Simulation summary

Crystal  Space group  System  Functional  Result  experiment
2H-WTe2  P63/mmc, no. 194  -0.75% uniaxial strain along [1-100]  rVV10  lattice parameter a 3.578 Å; cell length c 14.28 Å; D_calc 9.166 g/cm3; mean nearest-neighbor separation 2.763 Å; distance from tellurium to the closest atom in its first coordination shell 2.763 Å; distance from Te to its farthest first-shell neighbor 2.768 Å  unstrained WTe2 (Pmn21): density 9.4 g/cm³
cubic Pb2ScTaO6  Fm-3m, no. 225  -  SevenNet-l3i5 (machine-learned potential)  cell volume per atom 13.8 A^3/atom  -
bcc Ta  -  -  PET-OMAD-S (machine-learned potential)  compression modulus 177 GPa  bulk modulus 200 GPa (298 K, isothermal)
ordered Mg0.4Zn0.6S0.8Se0.2  R3m, no. 160  -  LDA  average electron effective mass 0.16 m0  -